DFT results

Task: estimate the LDA result for In [R-3m, no. 166].
Answer: DOS near EF (about ±0.4 eV) 0.460 states/eV per atom

Q: What does AM05 give for Sn4Sb3As [Pm-3m, no. 221] (remark: doubtful)?
A: The DOS near EF (about ±0.4 eV) is 0.435 states/eV per atom.